[MVS] AsBaSb (P3m1): density of states within about 0.4 eV of the Fermi level = 0.262 states/eV per atom
[TM] HfMn4V (F-43m), Zr replacing Hf (Zr_Hf), 1 in 4 (remark: doubtful): density of states within about 0.4 eV of the Fermi level = 1.298 states/eV per atom, spin polarisation near the Fermi level = 13.48 %, net spin moment of the cell = 10.99 μB, largest spin moment on one atom = 0.887 μB
[DFT (PBEsol)] LaIrAl2 (R3m): density of states within about 0.4 eV of the Fermi level = 0.663 states/eV per atom
[r2SCAN meta-GGA] AgAu4Cu2Sn5 (P3m1), neutral Sn monovacancy (VSn) (site 2 of 5), 36-atom cell: density of states within about 0.4 eV of the Fermi level = 0.365 states/eV per atom
[r2SCAN meta-GGA] CaMg8 (I4/mmm): density of states within about 0.4 eV of the Fermi level = 0.453 states/eV per atom
[BEEF-vdW] LaNiSb2 (P4/nmm), neutral Sb interstitial, 32-atom cell: density of states within about 0.4 eV of the Fermi level = 0.527 states/eV per atom
[HSE12s] BaCu2Sb2 (P4/nmm), neutral Ba monovacancy (VBa), 30-atom cell: density of states within about 0.4 eV of the Fermi level = 0.335 states/eV per atom
[r2SCAN meta-GGA] Ag2MoBr6, sheet: density of states within about 0.4 eV of the Fermi level = 0.608 states/eV per atom, spin polarisation near the Fermi level = 59.00 %, largest spin moment on one atom = 1.954 μB
[HSE06 hybrid DFT] Ag6Al4Y (P-6m2), neutral H in an interstitial position (H_i), 33-atom cell: density of states within about 0.4 eV of the Fermi level = 0.254 states/eV per atom
[r2SCAN+rVV10] C3Hf2Zr2 (P-1), neutral Zr on the Hf site (ZrHf), 28-atom cell: density of states within about 0.4 eV of the Fermi level = 0.315 states/eV per atom
[SCAN] As6Mn4S3 (R3m) (remark: doubtful: the average over energy may be far from the value at the Fermi level itself, and can even change the other way): density of states within about 0.4 eV of the Fermi level = 0.229 states/eV per atom
[r2SCAN meta-GGA] Cr7Se8 (C2/m), S replacing Se (SSe) (site 1 of 3), 1 in 16: density of states within about 0.4 eV of the Fermi level = 0.479 states/eV per atom, spin polarisation near the Fermi level = 5.63 %, net spin moment of the cell = 7.345 μB, largest spin moment on one atom = 3.473 μB
[r2SCAN meta-GGA] tetragonal Heusler FeRh2Sn: density of states within about 0.4 eV of the Fermi level = 0.450 states/eV per atom, spin polarisation near the Fermi level = -39.85 %, largest spin moment on one atom = 3.397 μB
[SOGGA] CuGeTi (P63mc): density of states within about 0.4 eV of the Fermi level = 0.526 states/eV per atom
[DFT (PBEsol)] HfNi3Pt4 (C2/m), Fe replacing Ni (FeNi) (next to 4 Ni and 8 Pt), 1 in 12 (remark: doubtful: it relaxed to a cell whose proportions differ from the given one's by over 8%): density of states within about 0.4 eV of the Fermi level = 1.055 states/eV per atom, spin polarisation near the Fermi level = -24.43 %, net spin moment of the cell = 8.111 μB, largest spin moment on one atom = 3.108 μB
[MS-PBEl] Ge4Ni3 (C2/m): density of states within about 0.4 eV of the Fermi level = 0.367 states/eV per atom
[HISS] infinite-layer CaCuO2, Sn replacing Cu (SnCu), 8.33% Sn: density of states within about 0.4 eV of the Fermi level = 0.086 states/eV per atom
[HSE06 hybrid DFT] GaY3Zn2 (P4/mmm), neutral Y on the Zn site (YZn), 24-atom cell: density of states within about 0.4 eV of the Fermi level = 0.696 states/eV per atom
[DFT (PBEsol)] Si3TiWZr3 (P-6c2), Nb replacing Ti (NbTi), 1 in 4: density of states within about 0.4 eV of the Fermi level = 0.596 states/eV per atom
[LDA (VWN)] Pb3Y (Pm-3m) (remark: doubtful): density of states within about 0.4 eV of the Fermi level = 0.532 states/eV per atom
[r2SCAN+D3(BJ)-ATM+SOC] Hf4N5Sc (R-3m), neutral N monovacancy (VN) (site 3 of 3), 30-atom cell: density of states within about 0.4 eV of the Fermi level = 0.283 states/eV per atom
[HSE06 hybrid DFT] γ-CMo, Lu replacing Mo (LuMo), 1 in 18: density of states within about 0.4 eV of the Fermi level = 0.249 states/eV per atom
[vdW-DF2] Al5S8Zn (I-4m2): density of states within about 0.4 eV of the Fermi level = 0.169 states/eV per atom
[AM05] BRu (P-6m2), W replacing Ru (WRu), 1 in 18: density of states within about 0.4 eV of the Fermi level = 0.344 states/eV per atom